Simulation summary

At the HSEsol level, the (100) BaPt4Si4 surface (space group I4/m) (16.9 Å film) shows a work function Φ of 4.21 eV.
At the DFT-r2SCAN level, a (001) film of LaRhAl2 (about 11 Å thick (on the ordered crystal's own axes)) shows a work function Φ of 3.97 eV.